Compound; Symmetry; Method; Remark; Result
CuF6Sr; #166; DFT (PBEsol); doubtful; "electronic DOS in a window of about ±0.2 eV centered on the Fermi energy 0.332 states/eV per atom; maximum local spin moment 0.512 Bohr magnetons"
CdIn7; #225; TPSS; doubtful; electronic DOS in a window of about ±0.2 eV centered on the Fermi energy 0.371 states/eV per atom